Cr5Si3 in I4/mcm, (101) surface, no spin by r2SCAN => surface energy per unit area 2.54 J m-2
Mg4Hg11NiS16(111) slab in #42 by r2SCAN+rVV10 => surface energy per unit area 0.47 J m-2
Bi7RhBr8(110) slab in #14 by r2SCAN+rVV10 => surface energy per unit area 0.17 J m-2
BaSrLaBiO6(112) slab in #2 by r2SCAN => surface energy per unit area 0.97 J m-2
Al5Sb3Te3 in Pmm2, (121) surface by r2SCAN+rVV10 => surface energy per unit area 0.68 J m-2
MgRh6SiAs3 in P-6m2, (11-21) surface by r2SCAN => surface energy per unit area 1.53 J m-2
Sc2GeN(20-21) slab in #194 by r2SCAN => surface energy per unit area 1.40 J m-2
ScB4(211) slab in #127 by r2SCAN => surface energy per unit area 1.91 J m-2
Ta3GeC(130) slab in #63 by r2SCAN => surface energy per unit area 1.70 J m-2
YSi2 (yttrium disilicide) in #63, (130) surface plane by r2SCAN => surface energy per unit area 0.72 J m-2
Sb3Te2(01-12) slab in #166 by r2SCAN+rVV10 (remark: perhaps lowered by a distortion) => surface energy per unit area 0.41 J m-2
Sc6Mg2C(111) slab in #225 by PBEsol => surface energy per unit area 1.25 J m-2
In31HfTe16S32(1-10) slab in #1 by r2SCAN+rVV10 => surface energy per unit area 0.48 J m-2
ZrCuGa in P63/mmc, (0001) surface by r2SCAN => surface energy per unit area 1.85 J m-2
LiSiF5(001) slab in #15 by r2SCAN+rVV10 => surface energy per unit area 0.25 J m-2
ErTi2Fe9(11-20) slab in #166 by r2SCAN => surface energy per unit area 2.34 J m-2
Co3Si in P63/mmc, (0001) surface, no spin by r2SCAN => surface energy per unit area 2.45 J m-2
CaNi2P2 in I4/mmm, (103) surface, no spin by r2SCAN => surface energy per unit area 0.96 J m-2
GeI2Cl(33-1) slab in #12 by r2SCAN+rVV10 => surface energy per unit area 0.10 J m-2
LiBiS2(10-14) slab in #166 by r2SCAN+rVV10 => surface energy per unit area 0.41 J m-2
HfCuSiAs in P4/nmm, (113) surface by r2SCAN => surface energy per unit area 1.50 J m-2
IrPSe in P213, (201) surface by r2SCAN => surface energy per unit area 1.73 J m-2
Fe3Co3Ge2(001) slab in #47 by r2SCAN => surface energy per unit area 1.74 J m-2
CoTh3Te2(010) slab in #63 by r2SCAN => surface energy per unit area 0.65 J m-2